With r2SCAN+rVV10, we obtain for the FePd(101)/PdF$_4$(010) interface an interface dipole of -5.05 eV.
With r2SCAN+rVV10, we obtain for SnSb$_2$Te$_4$/Bi$_2$Te$_2$S bilayer (remark: unreliable, as it has next to no gap) an interface dipole of -0.082 eV.